DFT results

gas-phase dissociation PH2(NCO)⁻ (in loosely held pieces) → PH2 + NCO⁻ by ωB97M-V//ωB97X-D3(BJ) (remark: not checked against measurements) -> dissociation energy (T = 0 K) 0.33 eV
gas-phase dissociation Sn(CH2SiMe3)Cl3⁺ → SnCl3 + CH2SiMe3⁺ (rearranged) by ωB97M-V//ωB97X-D3(BJ) (remark: not checked against measurements; the ion is at best metastable) -> dissociation energy (T = 0 K) -0.19 eV
gas-phase dissociation SnMe(NH2)⁻ → SnMe + NH2⁻ by ωB97M-V//ωB97X-D3(BJ) (remark: not checked against measurements) -> dissociation energy (T = 0 K) 2.88 eV
gas-phase dissociation CrO2HEt⁻ (rearranged) → CrO2Et + H⁻ by ωB97M-V//ωB97X-D3(BJ) (remark: not checked against measurements; unsure, as CCSD(T) disagrees; the double hybrid and the other functionals disagree) -> dissociation energy (T = 0 K) 4.14 eV
gas-phase dissociation GeMe3(NHtBu)⁺ → GeMe2(NHtBu) + CH3⁺ by ωB97M-V//ωB97X-D3(BJ) (remark: not checked against measurements) -> dissociation energy (T = 0 K) 5.52 eV
the gas-phase dissociation Rh(NH2)3⁻ → Rh(NH2)2⁻ + NH2 by ωB97M-V//ωB97X-D3(BJ) (remark: not checked against measurements; a ground state's spin is unsure) -> dissociation energy (T = 0 K) 2.16 eV
the gas-phase dissociation Ni(MeCp)F⁺ → NiF + MeCp⁺ by ωB97M-V//ωB97X-D3(BJ) (remark: not checked against measurements; spin-contaminated; a ground state's spin is unsure) -> dissociation energy (T = 0 K) 3.18 eV
gas-phase dissociation ZrCpMe2⁻ → ZrCpMe⁻ + CH3 by ωB97M-V//ωB97X-D3(BJ) (remark: not checked against measurements; a ground state's spin is unsure) -> dissociation energy (T = 0 K) 2.97 eV